Computed values

Task: estimate the r2SCAN+rVV10 result for a surface Si atom (bonded to H and 2 Si, and to O of the adsorbate; 0.1 Å above the adsorbate-free surface's top heavy atom) beside reacted Co(CO)3(NO) (inserted into a surface Si-Si bond) on hydrogen-passivated Si(100)-2×1 surface with a single H on every dimer atom (coverage 0.85 per nm²) (remark: other products may be lower).
Answer: Si-H bond distance 1.49 Å, minimum Si–Si bond length 2.33 Å, upper end of the Si–Si bond-length range 2.36 Å and surface–adsorbate Si–O bond length 1.69 Å

Q: What does HSE06 ΔSCF on r2SCAN geometries give for a substitutional phosphorus impurity at the gallium site (P_Ga) in monoclinic Ga2O3 (charge +2, on the Ga site with 4 O at 1.84 to 1.87 Å, atom: O with 1 P at 1.57 Å and 2 Ga at 1.95 to 2.22 Å, 1.6 Å from the defect) (remark: such values missed their lab check)?
A: The ΔE_B(O 1s) relative to the same site in the perfect lattice is 2.27 eV and the ΔE_B(O 1s) relative to the perfect-crystal O site average is 2.40 eV.